Computed values

* InSbTe2Se, isolated sheet: PBEsol (remark: doubtful) ionisation energy 4.8 eV
* chalcopyrite zinc silicon phosphide(110) surface, d_slab = 3.8 Å: PBE ionisation energy 5.8 eV
* Al2AsSb(11-20) surface (R3m), d_slab = 10.4 Å: WC ionisation energy 4.9 eV
* 3R-MoSe2 (R3m), sheet, 4 layers: LDA (remark: doubtful) ionisation energy 5.2 eV
* InGaAlP3(010) surface (Imm2), d_slab = 8.0 Å: PBE ionisation energy 5.4 eV
* orthorhombic lithium gallium sulfide(100) surface, d_slab = 16.4 Å: PBEsol ionisation energy 6.1 eV
* Sc2GaAlN4(110) surface (P4/mmm), d_slab = 10.8 Å: PBEsol ionisation energy 3.8 eV
* SiO2 (silicon dioxide) (P2_1), (100) face, d_slab = 13.1 Å: HSE06@PBE ionisation energy 7.8 eV [observed: SiO2 (amorphous): ionisation energy 9.4 eV]
* WHfO4(100) surface (Pmn2_1), d_slab = 6.1 Å: PBE ionisation energy 3.7 eV
* In2BrI(010) surface (Amm2), d_slab = 11.6 Å: optB88-vdW ionisation energy 5.3 eV
* matlockite-type bismuthyl chloride, isolated sheet, 1L: HSE06@PBE ionisation energy 8.2 eV
* MoSSe (Cm), isolated sheet, 2L: HSE06@PBE (remark: doubtful) ionisation energy 5.1 eV
* Ge2N2O(010) surface (Cmc2_1), d_slab = 5.8 Å: PBEsol ionisation energy 6.3 eV
* AgInGe2O6(11-20) surface (R-3), d_slab = 10.4 Å: AM05 ionisation energy 6.8 eV
* alpha-sodium disulfide(10-10) surface, d_slab = 11.0 Å: PBEsol ionisation energy 3.7 eV
* BN (boron nitride), (110) slab, roughly 9 angstroms thick: PBE ionisation energy 6.6 eV
* Cd2ZnTe3(110) surface (Cmc2_1), d_slab = 8.8 Å: PBEsol ionisation energy 5.4 eV
* Cd2As2O7 (cadmium pyroarsenate), (110) slab, ≈11 Å thick, O → S substitution at the outermost O sites: PBEsol+D3(BJ) ionisation energy 6.7 eV
* GaPO4 (gallium orthophosphate) (I-4), (100) face, d_slab = 4.9 Å: PBE ionisation energy 8.2 eV
* BaGa2As2(010) surface (P2_1/c), d_slab = 15.2 Å: PBE ionisation energy 4.1 eV
* SiGe(100) surface (Pmma), film thickness: 9.9 Å, termination: H: HSE06@PBE ionisation energy 4.9 eV
* wurtzite magnesium telluride(10-10) surface, d_slab = 15.8 Å: HSE06@PBE ionisation energy 6.3 eV
* diamond-cubic germanium(111) surface (Fd-3m), film thickness: 9.8 Å, termination: H: PBE+D3 ionisation energy 4.5 eV
* InGaAlAs3 (P3m1), (11-20) surface, 6.2 Å film: HSE06 ionisation energy 5.5 eV